| crystal | space group | theory | remark | formation energy referenced to the Cm phases of TaWS4 and NbWS4 [meV per atom] |
|---|---|---|---|---|
| TaNbW2S8 | P1 | revPBE | doubtful: it includes the strain energy of another functional's geometry | -0.573 |